Calculated properties

When Ga2MnP4Zn2 (No. 8) is calculated with r2SCAN+rVV10, the density ρ is 4.52 g/cm3, the energy relative to the most stable decomposition products is 44 meV atom⁻¹, the cohesive energy of the solid is 3.40 eV per atom and the electronic density of states at the Fermi level N(E_F) is 0.08 per eV per atom.
When CrLaO6Y (No. 13) is calculated with r²SCAN, the density ρ is 5.24 g/cm3, the energy relative to the most stable decomposition products is 9 meV atom⁻¹ and the cohesive energy of the solid is 6.19 eV per atom.
We ran r²SCAN on Au2O6Os (No. 2) (spin polarization neglected) and found that its density ρ is 7.48 g/cm3 and its cohesive energy of the solid is 4.14 eV per atom.
When BiCoMn2O6 (No. 11) is calculated with r2SCAN+U+rVV10, the density ρ is 7.20 g/cm3 and the energy relative to the most stable decomposition products is 34 meV atom⁻¹.